Calculated properties

Q: What does HSE06-D3(BJ)//r2SCAN+rVV10 with a CCSD(T) cluster correction give for the etch step (*Ge)SiH(OH)2 + HF(g) → *GeH + SiHF(OH)2(g) (HF breaking the last Si-Ge back bond) on Ge(111) with a monolayer of H (one on each outermost Ge atom) (1.25 nm² cell) (remark: not checked against measurements)?
A: The reactant adsorption energy (negative if bound) is -0.40 eV, the E(separated products) − E(separated reactants) is -1.20 eV, the E(adsorbed products) − E(separated reactants) is -1.40 eV and the desorption energy of the gas-phase product is 0.20 eV.

Q: What does HSE06-D3(BJ)//r2SCAN+rVV10 give for the reaction O-GaMe2* + tBuOH → O-GaMe(OtBu)* + CH4 (co-reactant's ligand exchange; following O-H* + GaMe3 → O-GaMe2* + CH4; the grafted Ga is bonded to one O and one OH of the surface) on α-cristobalite SiO2(101) at a hydroxyl coverage of 4.9 nm⁻² (one OH per silanol Si) (1.63 nm² cell) (remark: not checked against measurements)?
A: The reactant adsorption energy (negative if bound) is -1.06 eV, the E(separated products) − E(separated reactants) is -0.70 eV, the final-state energy with the by-product desorbed, referenced to the isolated reactants (best site found) is -1.23 eV, the ΔE_rxn from separated reactants to products still adsorbed on the surface is -0.95 eV and the desorption energy of the gas-phase product is 0.25 eV.